compound	space group	case	theory	remark	result
HfO2 on Ga-terminated GaAs(001)	-	O atom (bonded to 4 Hf at 2.08 to 2.31 Å; 2.8 Å into the amorphous HfO2 from the interface) in a stack	HSE06 ΔSCF	atoms' shifts narrowly missed their lab check; one small model of the interface	O 1s core-level shift with respect to the mean binding energy in the a-HfO₂ interior 0.20 eV
amorphous SiO₂ with 4.1 OH groups/nm²	-	O atom (in a molecule with no bond to the surface; bonded to C and Si; accepting an H bond from O) of intact adsorbed SiMe3(OEt), surface coverage 0.69 nm⁻²	PBEsol ΔSCF on r2SCAN+rVV10 geometries	not checked against measurements; one small patch, and a learned potential made the glass; the surface is metastable, as it has a lower form	core-level O 1s binding-energy shift (relative to O bonded to C and Si in gaseous SiMe3(OEt)) 0.20 eV
InGaZnO₄ in the amorphous phase	-	O atom (neighbours Ga at 1.86 Å (which has 4 O), Zn at 2.03 Å (5 O), Zn at 2.05 Å (4 O), In at 2.21 Å (5 O); 2.35 Å from the defect) at interstitial H (charge -1; as H on metal; nearest metals Zn at 1.7 Å, In at 1.8 Å, Zn at 2.8 Å, In at 2.8 Å and Ga at 2.9 Å)	r2SCAN ΔSCF	not checked against measurements; a learned potential made the glass; usually not the lowest form at this charge; without the cell's charged background, about 0.2 eV higher per unit of positive charge	E_B(O 1s) − ⟨E_B(O 1s, defect-free film)⟩ 0.21 eV
HfO2 on Si(001)	-	O atom (bonded to 2 Hf at 1.92 to 1.97 Å with an angle of 154°; 5.1 Å into the amorphous HfO2 from the interface) in a stack	HSE06 ΔSCF	atoms' shifts narrowly missed their lab check; one small model of the interface	O 1s core-level shift with respect to the mean binding energy in the a-HfO₂ interior -1.05 eV
monoclinic HfO₂	#14	Al at the Hf position adjacent to the F interstitial (Al_Hf–Fᵢ), charge -2, on the O site with 3 Hf at 2.04 to 2.14 Å, atom: O with 1 Al at 1.83 Å, 2 Hf at 2.06 to 2.07 Å and 1 F at 2.37 Å, 1.8 Å from the defect	r2SCAN ΔSCF	such values missed their lab check	O 1s BE shift referenced to the same crystallographic site in the pristine host -0.43 eV; O 1s core-level shift with respect to the site-averaged pristine bulk value -0.67 eV; initial-state contribution to the O 1s core-level shift relative to the same site in the perfect crystal -0.67 eV; ΔE_B(O 1s) due to final-state effects (vs. the same site in the pristine host) 0.24 eV
m-ZrO₂(010) with TiN(001) top and bottom electrodes and 5.5 additional O atoms per nm²	-	O atom (bonded to 3 Zr at 2.08 to 2.16 Å; 4.2 Å into the monoclinic ZrO2(010) from the electrode's outer plane) in a stack	PBEsol ΔSCF on r2SCAN geometries	atoms' shifts narrowly missed their lab check; one small model of the interface; the shift's zero is unsure by a few tenths of an eV	O 1s binding energy shift relative to the average in monoclinic ZrO₂(010) at 3 to 5.5 Å from the metal -0.31 eV; initial-state part of ΔE_B(O 1s) w.r.t. the mean E_B of sites 3–5.5 Å from the metal in monoclinic ZrO₂(010) -0.27 eV; contribution of final-state effects to the oxygen 1s core-level shift, measured from the mean line of atoms lying 3 to 5.5 Å from the metal in monoclinic ZrO₂(010) -0.04 eV
In-Ga-O in the amorphous phase (In:Ga at. ratio 1:2)	-	O atom (of a hydroxyl; neighbours Ga at 2.08 Å (which has 6 O), Ga at 2.09 Å (6 O), In at 2.26 Å (4 O); H at 0.969 Å; 0.97 Å from the defect) at interstitial H (charge -1; as a hydroxyl; nearest metals Ga at 2.3 Å, Ga at 2.5 Å, In at 2.7 Å, Ga at 2.9 Å and In at 3.1 Å)	LAK ΔSCF on r2SCAN geometries	a learned potential made the glass; metals trap two of the electrons, and in HSE06 such forms are almost never as stable as charge +1; without the cell's charged background, about 0.2 eV higher per unit of positive charge	E_B(O 1s) − ⟨E_B(O 1s, defect-free film)⟩ 1.79 eV
amorphous In-Ga-Zn oxide (In:Ga:Zn = 3:1:1)	-	O atom (neighbours Zn at 1.85 Å (which has 4 O), In at 2.09 Å (5 O), In at 2.19 Å (4 O), Zn at 2.42 Å (4 O); 2.55 Å from the defect) at an O vacancy holding one H (charge +1; as H on metal; the missing O was bonded to 2 In and 1 Zn; nearest metals In at 1.9 Å, In at 2.2 Å, Zn at 3.0 Å, Ga at 3.2 Å and In at 3.7 Å)	LAK ΔSCF on r2SCAN geometries	not checked against measurements; a learned potential made the glass; includes a lasting rearrangement of the glass; without the cell's charged background, about 0.2 eV higher per unit of positive charge	E_B(O 1s) − ⟨E_B(O 1s, defect-free film)⟩ 0.19 eV